Simulation summary

r²SCAN+rVV10 gives TlAc4Te3 (I4/mmm) a net magnetic moment of 0.0 μB per atom.
DFT (r2SCAN) predicts that ferrous aluminate (I41/amd) has a net magnetic moment of 0.0 μB per atom.
DFT (r2SCAN) predicts that TiReB (Cmcm) has a net magnetic moment of 0.0 μB per atom.
DFT (r2SCAN) gives NaPd3Sn2 (P6mm) a net magnetic moment of 0.0 μB per atom.